Calculated properties

formula  symmetry  case  method  remark  result
PuZn2  #191  -  SevenNet-l3i5 (machine-learned potential)  doubtful: it relaxed to a cell whose proportions differ from the given one's by over 8%; without LO-TO splitting  highest Γ-point phonon frequency 159 1/cm
Pb3SnSe3Te  #38  -2% (001) biaxial strain  GFN1-xTB (tight binding)  -  total energy per atom referenced to zero strain 11.28 meV per atom; avg. in-plane stress (+ = tension) -3.353 GPa
Zr4Ir2Co  #166  -  PET-OMat-S (machine-learned potential)  without LO-TO splitting  highest Γ-point phonon frequency 207 1/cm
pyrite-type SiN2  -  -  DD-PBE0  -  theoretical minimum direct energy gap 7.566 eV
La2S2HF  #59  -  PET-MAD-S 1.6+D3(BJ) (machine-learned potential)  -  atomic volume 19 Å3/atom
Cs2GeClBr3  #71  -2% (001) biaxial strain  hybrid DFT (HSE06)  -  largest Cl–ligand distance in the first coordination shell 2.614 Å; ε⊥ (normal to the (001) plane) 1.042 %
La2STeH2  P-3m1  +3% uniaxial strain along [1-100], other dimensions held  GW (G0W0 from r²SCAN)  -  theoretical band gap 2.9 eV
TlAgMnSnBr6  #146  -  DFT (r2SCAN)  -  total magnetic moment per atom 0.5 μ_B/atom